Na2NpSbSe4 (P2/m) | r2SCAN+rVV10 | nearest neighbours (Sb–Se): 2.90 Å | nearest neighbours (Np–Se): 2.93 Å | nearest neighbours (Na–Se): 3.00 Å
Co2IO6 (P2/m) | r2SCAN+U | nearest neighbours (I–O): 1.85 Å | nearest neighbours (Co–O): 1.92 Å
Yb2SiO4(CO3) (P-1) | r2SCAN | nearest neighbours (C–O): 1.28 Å | nearest neighbours (Si–O): 1.61 Å | nearest neighbours (Yb–O): 2.20 Å
monoclinic Tl2InSe3 (C2/c) | r2SCAN+rVV10 | nearest neighbours (In–Se): 2.68 Å | nearest neighbours (Tl–Se): 2.98 Å
rhombohedral K4Ce3ThS8 (R-3m) | r2SCAN+rVV10 | nearest neighbours (Th–S): 2.82 Å | nearest neighbours (Ce–S): 2.87 Å | nearest neighbours (K–S): 3.18 Å
tetragonal Cu2ScSb2O4Se2 (I4/mmm) | r2SCAN+rVV10 | nearest neighbours (Sb–O): 2.14 Å | nearest neighbours (Sc–O): 2.25 Å | nearest neighbours (Cu–Se): 2.43 Å
tetragonal Rh5IrPd2 (I4/mmm) | r2SCAN | nearest neighbours (Rh–Ir): 2.66 Å | nearest neighbours (Rh–Rh): 2.66 Å | nearest neighbours (Pd–Pd): 2.71 Å
Cs3La2PaSe6 (C2/m) | r2SCAN+rVV10 | nearest neighbours (Pa–Se): 2.93 Å | nearest neighbours (La–Se): 3.04 Å | nearest neighbours (Cs–Se): 3.57 Å
monoclinic Rb3SeS4 (C2/m) | r2SCAN+rVV10 | nearest neighbours (S–S): 2.05 Å | nearest neighbours (Se–S): 2.47 Å | nearest neighbours (Rb–S): 3.32 Å
Zr2Co3Pt (R-3m) | r2SCAN | nearest neighbours (Co–Co): 2.43 Å | nearest neighbours (Co–Pt): 2.62 Å | nearest neighbours (Zr–Co): 2.85 Å
monoclinic Sr3TaO6 (C2/m) | r2SCAN | nearest neighbours (Ta–O): 1.99 Å | nearest neighbours (Sr–O): 2.43 Å
orthorhombic Ca2Pt9Al16 (Immm) | r2SCAN | nearest neighbours (Pt–Al): 2.48 Å | nearest neighbours (Ca–Pt): 3.29 Å
monoclinic Sr4LaMn5O13 (Pm) | r2SCAN+U | nearest neighbours (Mn–O): 1.86 Å | nearest neighbours (La–O): 2.49 Å | nearest neighbours (Sr–O): 2.58 Å
orthorhombic Ca3RhPd2 (Cmmm) | r2SCAN | nearest neighbours (Ca–Rh): 2.96 Å | nearest neighbours (Ca–Pd): 2.99 Å
orthorhombic ordered Hg0.25Cd0.75Se (Pmn21) | r2SCAN+rVV10 | nearest neighbours (Cd–Se): 2.64 Å | nearest neighbours (Hg–Se): 2.66 Å
triclinic C12H20N4O2 (P-1) | r2SCAN+rVV10 | nearest neighbours (H–N): 1.02 Å | nearest neighbours (C–H): 1.08 Å | nearest neighbours (C–O): 1.23 Å | nearest neighbours (C–N): 1.34 Å | nearest neighbours (C–C): 1.39 Å
monoclinic Sc2Ru2C3 (C2/m) | r2SCAN | nearest neighbours (Ru–C): 1.96 Å | nearest neighbours (Sc–C): 2.26 Å
orthorhombic TiMnP (Pnma) | r2SCAN | nearest neighbours (Mn–P): 2.32 Å | nearest neighbours (Ti–P): 2.53 Å
PaPdGeH (P3m1) | r2SCAN | nearest neighbours (Pd–H): 1.77 Å | nearest neighbours (Pa–H): 2.45 Å | nearest neighbours (Pd–Ge): 2.49 Å
orthorhombic Ir5In6 (Immm) | r2SCAN | nearest neighbours (Ir–In): 2.75 Å
rhombohedral PtBr3 (R-3) | r2SCAN+rVV10 | nearest neighbours (Pt–Br): 2.45 Å
orthorhombic TlPbIrO4 (Imma) | r2SCAN | nearest neighbours (Ir–O): 1.97 Å | nearest neighbours (Pb–O): 2.40 Å | nearest neighbours (Tl–O): 2.40 Å
monoclinic K2LaPaSe4 (P2/m) | r2SCAN+rVV10 | nearest neighbours (Pa–Se): 2.94 Å | nearest neighbours (La–Se): 3.02 Å | nearest neighbours (K–Se): 3.26 Å
trigonal RbAgRhF6 (P312) | r2SCAN | nearest neighbours (Rh–F): 1.93 Å | nearest neighbours (Ag–F): 2.41 Å | nearest neighbours (Rb–F): 2.81 Å
Pu3V2N6 (I4/mmm) | r2SCAN | nearest neighbours (V–N): 1.79 Å | nearest neighbours (Pu–N): 2.37 Å
monoclinic Sc2Zr3Ni2 (C2/m) | r2SCAN | nearest neighbours (Zr–Ni): 2.58 Å | nearest neighbours (Sc–Ni): 2.69 Å
tetragonal CrRh4Zn3 (P4/mmm) | r2SCAN | nearest neighbours (Cr–Rh): 2.58 Å | nearest neighbours (Rh–Zn): 2.58 Å
tetragonal MgPd8 (I4/mmm) | r2SCAN | nearest neighbours (Mg–Pd): 2.76 Å | nearest neighbours (Pd–Pd): 2.76 Å
trigonal NiVSbO6 (P-31c) | r2SCAN+U | nearest neighbours (V–O): 1.88 Å | nearest neighbours (Sb–O): 1.98 Å | nearest neighbours (Ni–O): 2.12 Å
monoclinic BaLaInO4 (P21/c) | r2SCAN | nearest neighbours (In–O): 2.11 Å | nearest neighbours (La–O): 2.34 Å | nearest neighbours (Ba–O): 2.69 Å
tetragonal Rb2TiCl5F (I4mm) | r2SCAN+rVV10 | nearest neighbours (Ti–F): 1.82 Å | nearest neighbours (Ti–Cl): 2.36 Å | nearest neighbours (Rb–Cl): 3.43 Å
triclinic Tl2NiPu3O12 (P-1) | r2SCAN+U | nearest neighbours (Pu–O): 1.83 Å | nearest neighbours (Ni–O): 2.00 Å | nearest neighbours (Tl–O): 2.72 Å